Computed values

- Sr3GaBi [No. 12]: r²SCAN+rVV10 DOS at EF 0.25 per eV per atom, unrenormalized Sommerfeld coefficient γ0 2.90 mJ/(mol K²)